Computed values

reaction TiCpCl3* → TiCpCl2* + Cl* on Si/Ti-terminated Ti5Si3(0001) by harmonic transition-state theory on r²SCAN+rVV10//rev-vdW-DF2 (remark: the same calculation in rev-vdW-DF2 missed its lab check on barriers; run without spin, with rev-vdW-DF2's change with spin added; the program warned about an electronic state; the path may rise further; it probably has a faster way to split; only an estimate, as no saddle converged) => log10 of the forward rate constant in s⁻¹ (200 °C) 12.1, log10 of the forward rate constant in s⁻¹ (300 °C) 12.1, log10 of the forward rate constant in s⁻¹ (400 °C) 12.1, log10 of the reaction probability per collision from the gas (300 °C) 0.0
the reaction Ti(CH3)Cl3* → TiCl3* + CH3* on Si-terminated C54-TiSi2(111) precovered with 17.6 Ti per nm², 1.36 nm² cell by harmonic transition-state theory on optB88-vdW//rev-vdW-DF2 (remark: the same calculation in rev-vdW-DF2 missed its lab check on clean surfaces' barriers; the program warned about an electronic state; it may split as it lands; may be too fast, as any rise to the separated fragments isn't counted) => log10 of the forward rate constant in s⁻¹ (200 °C) 5.7, log10 of the forward rate constant in s⁻¹ (300 °C) 7.0, log10 of the forward rate constant in s⁻¹ (400 °C) 8.0
ε-TaN(10-11) surface reaction Ta(CH3)3(NH)Cl2(ad) + H(ad) → Ta(CH3)2(NH)Cl2(ad) + CH4(ad) (N termination) by harmonic transition-state theory on r²SCAN+rVV10//rev-vdW-DF2 (remark: the same calculation in rev-vdW-DF2 missed its lab check on barriers; the path may rise further; a lower path, on which other bonds change too, may exist; only an estimate, as no saddle converged) => log10 of the forward rate constant in s⁻¹ (200 °C, per site at unit coverages) -6.4, log10 of the forward rate constant in s⁻¹ (300 °C, per site at unit coverages) -2.8, log10 of the forward rate constant in s⁻¹ (400 °C, per site at unit coverages) -0.3, log10 of the backward rate constant in s⁻¹ (300 °C, per site at unit coverages) -12.0
Cp loss from adsorbed molybdenocene dihydride, MoH2Cp2* → MoH2(Cp)* + (Cp)*, on H-precovered Mo(110) (4.6 H per nm²), periodic surface cell of 1.75 square nanometres by harmonic transition-state theory on rev-vdW-DF2 (remark: this method missed its lab check on clean surfaces' barriers; an adsorbate's ring lies on the surface, and has nearly left its metal; may be too fast, as any rise to the separated fragments isn't counted) => log10 of the forward rate constant in s⁻¹ (200 °C) 9.8, log10 of the forward rate constant in s⁻¹ (300 °C) 10.4, log10 of the forward rate constant in s⁻¹ (400 °C) 10.8